{"compound": "TlCrSn₂S₆", "space_group": "No. 162", "method": "r2SCANh", "band gap by r2SCANh [eV]": 1.84, "excess of the least direct gap over the band gap by r2SCANh [eV]": 0.11}